Calculated properties

Formula	Case	Functional	O-C bond length in the transition state (breaking bond) [Å]	Magnitude of the imaginary vibrational wavenumber at the saddle point, slab kept rigid [1/cm]	Bader charge on the adsorbate in the transition state (net) [e]	Zero-point energy correction to the forward activation energy [eV]
elementary step HCOOH* → CHOH* + O* on EtCp-covered Rh(111) (1.9 EtCp nm⁻²)	lateral cell area: 1.57 nm²	rev-vdW-DF2	2.06	365	-0.65	-0.03